Simulation summary

| Compound | Symmetry | Theory | Result |
|---|---|---|---|
| YSc2In3 | P4/mmm | DFT-r2SCAN | ⟨V_Bader⟩(Y) 18.6 Å3; ⟨V_Bader⟩(Sc) 13.6 Å3; ⟨V_Bader⟩(In) 32.0 Å3 |
| YScS2 | R3m | DFT-r2SCAN | V_zz at the Y nucleus -0.54 ×10²¹ V/m²; asymmetry parameter of the electric field gradient at Y 0.00; V_zz at the Sc nucleus -0.52 ×10²¹ V/m²; asymmetry parameter of the electric field gradient at Sc 0.00; modulus of the scandium nuclear quadrupole coupling e²Qq/h 2.77 MHz; highest pure quadrupole resonance frequency of scandium 0.593 MHz |